With r²SCAN+D3(BJ), we obtain for HfSn2S4Se2 in Cm, no. 8 ((001) in-plane biaxial strain of -2.4%) a lowest optical phonon at the zone centre (negative if imaginary) of 42.29 cm⁻¹.
Calculations on Li2O in Fm-3m with PBEsol yield a lowest optical phonon at the zone centre (negative if imaginary) of 447.0 cm⁻¹, a mean lattice thermal conductivity at 300 K of 19.73 W/(m K) and a mean lattice thermal conductivity at 300 K with a single isotope of each element of 20.34 W/(m K).
Calculations on Sc6Bi2SbS3 in C2/m, no. 12 (uniaxially strained by -0.8% along [010]) with r2SCAN yield a lowest optical phonon at the zone centre (negative if imaginary) of 75.28 cm⁻¹.
With r2SCAN, we obtain for GaAl3AsSb3 in Amm2, no. 38 (4 GPa) a lowest optical phonon at the zone centre (negative if imaginary) of 45.03 cm⁻¹.
Calculations on ScNbMoGa in P4mm, no. 99 ((110) in-plane biaxial strain of +1%) with PET-OMat-S (machine-learned potential) yield a lowest optical phonon at the zone centre (negative if imaginary) of 114.8 cm⁻¹.
With HSE06, we obtain for Ge3Si5 in I-42m, no. 121 a lowest optical phonon at the zone centre (negative if imaginary) of 116.2 cm⁻¹.
Calculations on IrRuGe4 in P4/mmm, no. 123 with MACE-MPA-0 (machine-learned potential) yield a lowest optical phonon at the zone centre (negative if imaginary) of 61.52 cm⁻¹.
With PET-OMAD-S (machine-learned potential), we obtain for CaScTiPt2 in I-4m2 a lowest optical phonon at the zone centre (negative if imaginary) of 90.67 cm⁻¹.